Relaxed structures from a DFT study of an extra B atom in amorphous MoN

They can include metastable forms, forms that only their symmetry keeps from distorting, and reference structures, such as a clean host or a free molecule. Many lattices were held, and may come from another functional. Learned potentials proposed many of the starting structures, and made any amorphous part.

A cell of the glass with one added B atom (1 B, 56 Mo and 56 N atoms), relaxed in r2SCAN:
113
Lattice="10.9723 0.0821 -0.1936 0.0798 10.902 0.2271 -0.1949 0.2266 11.0005" pbc="T T T"
N 4.105 0.045 0.01
N 1.948 5.295 0.346
Mo 5.797 9.755 0.381
N 1.199 7.704 0.467
Mo 8.896 0.833 0.551
Mo 5.824 3.004 0.618
Mo 8.424 3.67 0.617
N 0.686 10.148 0.755
N 7.526 10.476 1.099
Mo 3.063 6.811 1.228
N 4.405 8.398 1.173
N 4.107 3.787 1.445
Mo 1.188 0.917 1.5
N 6.713 6.749 1.567
Mo 0.536 6.152 1.674
Mo 8.085 8.637 1.832
N 9.612 7.133 1.983
N 10.231 1 2.112
N 0.986 3.012 2.107
Mo 1.473 8.893 2.11
Mo 3.775 10.229 2.15
Mo 5.416 5.246 2.181
N 5.873 1.86 2.294
N 2.925 1.088 2.453
N 8.885 3.976 2.523
Mo 2.559 4.513 2.473
Mo 8.098 5.785 2.65
Mo 5.724 8.104 2.721
Mo 6.57 10.837 2.916
N 3.82 6.176 3.092
N 10.96 9.289 3.21
Mo 9.798 2.488 3.344
Mo 7.073 3.112 3.342
N 0.899 5.585 3.68
N 8.025 9.634 3.655
Mo 4.45 1.448 3.816
Mo 1.738 2.156 3.834
Mo 10.659 7.342 3.843
N 2.74 9.018 3.769
Mo 9.664 10.653 3.807
N 6.539 5.04 3.887
N 3.314 3.429 4.034
Mo 2.354 6.988 4.293
N 9.029 6.237 4.457
N 1.361 0.461 4.826
Mo 8.17 8.031 4.842
N 5.906 8.191 4.758
N 5.814 10.912 4.771
N 5.874 2.531 4.976
N 0.133 2.788 5.006
Mo 5.045 6.26 4.968
Mo 4.297 9.575 5.015
Mo 1.665 4.327 5.204
Mo 1.054 9.301 5.231
Mo 7.97 1.776 5.513
Mo 7.577 5.431 5.618
N 10.148 8.368 5.572
N 3.209 5.701 5.737
Mo 10.733 0.967 5.788
N 8.998 10.964 5.833
Mo 4.252 3.523 5.877
Mo 2.736 0.871 6.339
Mo 5.427 0.992 6.306
Mo 9.909 3.668 6.341
N 5.721 4.745 6.308
N 0.14 5.26 6.308
N 2.814 9.527 6.491
N 2.361 2.96 6.661
Mo 2.865 7.52 6.844
Mo 6.227 8.17 6.761
Mo 0.289 7.065 7.116
N 8.555 4.784 7.237
Mo 9.562 9.381 7.241
N 5.437 9.972 7.26
N 7.272 1.881 7.383
Mo 5.582 5.922 7.82
N 10.725 2.752 7.881
N 4.567 7.648 7.946
N 10.607 11.03 7.869
Mo 7.314 10.669 7.955
Mo 1.011 4.506 8.112
Mo 1.409 9.83 8.076
Mo 3.593 2.582 8.337
N 1.888 6.359 8.278
Mo 7.967 6.438 8.258
N 7.784 8.546 8.294
N 2.568 0.839 8.438
N 0.03 8.418 8.768
Mo 9.687 4.269 8.925
Mo 4.419 10.703 8.864
Mo 6.216 1.971 8.997
Mo 10.575 1.393 9.347
N 2.864 9.27 9.42
N 2.292 3.762 9.498
N 4.803 5.937 9.669
N 6.278 10.979 9.691
N 4.799 3.163 9.818
B 7.52 8.375 9.768
Mo 0.53 6.602 9.897
Mo 4.229 7.954 9.916
N 8.138 5.244 9.978
N 9.184 11.105 10.041
N 6.166 8.234 10.329
Mo 10.427 9.325 10.322
N 9.821 3.028 10.578
Mo 3.641 4.732 10.597
Mo 2.15 10.938 10.564
N 1.282 1.836 10.687
N 7.292 2.268 10.797
Mo 6.49 6.08 10.766
N 8.563 8.626 10.765
Mo 9.187 6.697 10.898
Mo 0.745 3.726 10.998

A cell of the glass with one added B atom (1 B, 56 Mo and 56 N atoms), relaxed in r2SCAN:
113
Lattice="10.7448 -0.1602 0.0032 -0.1584 11.0033 0.1257 0.0035 0.1262 10.7966" pbc="T T T"
N 1.994 3.908 0.094
N 4.219 9.177 0.155
Mo 5.934 5.741 0.409
Mo 0.007 8.565 0.423
N 2.029 0.091 0.568
N 10.254 2.47 0.811
N 5.714 3.785 0.786
N 1.981 8.274 0.789
Mo 8.565 9.905 0.827
N 7.719 2.074 0.851
N 7.906 5.329 0.857
Mo 0.25 0.819 1.219
Mo 3.717 3.785 1.204
N 4.129 5.983 1.219
N 4.704 0.29 1.307
Mo 5.887 9.528 1.536
Mo 5.769 1.961 1.589
N 6.208 7.514 1.754
Mo 3.148 9.714 1.829
Mo 0.825 3.703 1.865
N 9.243 8.339 1.899
N 0.949 5.686 1.958
Mo 2.606 6.752 2.181
N 9.168 0.075 2.284
Mo 2.806 1.24 2.268
Mo 8.954 2.313 2.455
Mo 10.256 6.753 2.64
Mo 7.996 4.927 2.775
N 1.07 0.2 2.999
N 4.202 2.598 2.99
Mo 5.357 6.237 3.145
Mo 7.678 7.766 3.209
N 6.838 1.673 3.31
N 2.95 8.403 3.269
Mo 10.262 9.532 3.353
Mo 7.238 10.727 3.45
Mo 3.017 4.034 3.787
N 3.482 10.891 3.831
N 1.079 3.856 3.944
N 6.389 4.636 3.897
Mo 0.468 1.945 3.956
N 3.361 5.961 4
Mo 9.946 4.436 4.394
Mo 4.607 9.24 4.376
N 9.328 2.324 4.525
N 0.148 6.346 4.501
N 8.473 9.182 4.484
Mo 5.139 1.021 4.562
N 6.117 7.574 4.574
Mo 7.403 3.01 4.771
Mo 1.777 7.551 4.757
Mo 1.93 0.105 4.939
N 0.789 9.32 5.047
N 6.279 10.465 5.163
Mo 7.29 5.927 5.28
Mo 9.924 7.754 5.353
N 3.225 3.634 5.824
N 0.972 1.757 5.949
N 3.616 8.115 5.87
N 3.533 0.808 6.031
N 5.522 2.573 5.963
Mo 3.425 5.722 6.046
Mo 9.676 1.196 6.356
N 5.458 5.667 6.429
N 10.397 4.337 6.499
Mo 7.72 9.666 6.52
B 4.348 3.181 6.584
N 8.054 2.561 6.678
Mo 5.647 7.783 6.704
Mo 6.697 0.973 6.819
N 0.824 7.419 6.782
Mo 4.076 10.038 6.763
Mo 1.45 3.633 6.862
N 7.958 5.364 7.152
N 9.339 8.595 7.196
Mo 0.495 9.516 7.202
Mo 6.536 3.993 7.265
N 8.44 0.196 7.645
Mo 2.188 0.766 7.611
N 5.913 9.86 7.586
N 0.154 0.433 7.835
Mo 8.06 7.205 7.845
Mo 2.773 7.467 7.789
Mo 0.575 5.747 7.885
N 2.485 9.6 7.892
Mo 9.258 3.573 8.04
N 4.479 3.687 7.988
N 1.874 2.667 8.525
Mo 5.074 5.744 8.53
N 6.03 1.441 8.702
N 4.661 7.821 8.671
Mo 2.788 4.629 9.041
Mo 9.295 9.974 9.05
Mo 0.006 1.887 9.134
N 3.452 0.551 9.188
N 7.542 3.49 9.239
Mo 6.483 8.717 9.233
N 0.411 9.206 9.336
N 9.95 5.116 9.406
N 1.926 6.524 9.432
N 6.811 6.599 9.469
Mo 5.548 3.18 9.656
Mo 7.832 1.479 9.772
N 8.449 8.37 9.816
Mo 2.305 9.849 9.962
Mo 5.139 0.296 10.139
N 9.632 0.463 10.32
Mo 3.549 7.396 10.32
Mo 2.49 2.028 10.444
Mo 8.959 6.55 10.456
N 6.808 10.384 10.534
Mo 8.907 3.793 10.793
Mo 0.572 6.006 10.834

A cell of the glass after its guest was taken out (56 Mo and 56 N atoms), relaxed in r2SCAN:
112
Lattice="10.7448 -0.1602 0.0032 -0.1584 11.0033 0.1257 0.0035 0.1262 10.7966" pbc="T T T"
N 4.2 9.153 0.176
Mo 5.929 5.755 0.428
Mo -0.01 8.568 0.413
N 2.053 0.093 0.571
N 10.293 2.432 0.738
N 5.748 3.785 0.732
N 1.956 8.223 0.831
Mo 8.547 9.89 0.847
N 7.727 2.095 0.854
N 7.906 5.316 0.875
Mo 3.755 3.836 1.132
Mo 0.253 0.774 1.22
N 4.112 6.032 1.166
N 4.72 0.266 1.352
Mo 5.778 1.962 1.572
Mo 5.882 9.514 1.551
Mo 0.874 3.677 1.762
N 6.202 7.499 1.801
Mo 3.134 9.672 1.834
N 0.92 5.667 1.933
N 9.246 8.308 1.907
Mo 2.833 1.207 2.24
N 9.209 0.035 2.303
Mo 2.628 6.619 2.297
Mo 9.007 2.276 2.436
Mo 10.295 6.756 2.672
Mo 8.063 4.937 2.798
N 4.229 2.605 2.919
N 1.139 0.14 2.986
Mo 5.368 6.192 3.183
Mo 7.696 7.754 3.225
N 6.886 1.68 3.266
N 2.973 8.359 3.272
Mo 10.293 9.508 3.356
Mo 7.233 10.73 3.428
N 1.095 3.836 3.796
Mo 3.058 3.946 3.768
Mo 0.541 1.928 3.897
N 6.435 4.617 3.878
N 3.509 10.956 3.871
N 3.387 5.948 4.108
Mo 10.046 4.423 4.386
Mo 4.566 9.296 4.391
N 9.386 2.283 4.478
N 0.199 6.338 4.54
N 8.497 9.182 4.473
Mo 5.212 1.032 4.6
N 6.105 7.545 4.572
Mo 7.484 3.009 4.738
Mo 1.8 7.572 4.795
Mo 1.978 0.095 4.95
N 0.796 9.331 5.061
N 6.245 10.342 5.071
Mo 7.317 5.916 5.293
Mo 9.953 7.751 5.369
N 2.865 3.704 5.748
N 5.769 2.543 5.829
N 1.005 1.717 5.912
N 3.63 8.267 5.91
Mo 3.578 5.445 6.027
N 3.565 0.823 6.09
Mo 9.738 1.331 6.352
N 5.507 5.643 6.404
Mo 7.702 9.684 6.432
N 10.328 4.379 6.487
N 8.068 2.64 6.686
Mo 5.632 7.792 6.704
N 0.818 7.419 6.815
Mo 1.315 3.559 6.94
Mo 4.048 10.074 6.867
Mo 6.658 1.07 6.981
Mo 6.416 3.943 7.218
N 7.905 5.355 7.182
N 9.317 8.612 7.181
Mo 0.481 9.527 7.25
N 8.447 0.227 7.453
N 5.944 9.858 7.549
Mo 2.181 0.746 7.623
Mo 2.791 7.323 7.649
N 0.125 0.468 7.831
Mo 8.026 7.222 7.835
Mo 0.466 5.754 7.948
N 2.445 9.533 7.927
Mo 9.223 3.629 8.062
N 4.472 3.986 8.145
N 1.83 2.628 8.581
Mo 5.173 5.863 8.553
N 4.602 7.888 8.636
N 5.931 1.407 8.762
Mo 2.737 4.657 9.002
Mo 9.221 10.048 8.979
N 3.424 0.509 9.194
Mo 10.703 1.722 9.196
N 7.516 3.463 9.271
Mo 6.473 8.78 9.264
N 0.363 9.23 9.345
N 9.882 5.171 9.43
N 1.881 6.555 9.392
N 6.839 6.668 9.5
Mo 5.503 3.179 9.638
Mo 7.844 1.449 9.784
N 8.449 8.437 9.833
Mo 2.249 9.817 9.976
Mo 5.081 0.254 10.183
Mo 3.496 7.399 10.258
N 9.593 0.442 10.355
Mo 2.559 2.047 10.451
Mo 8.912 6.603 10.487
N 6.803 10.408 10.557
Mo 8.897 3.769 10.814
N 2.018 4.059 10.837
Mo 0.54 6.045 10.822
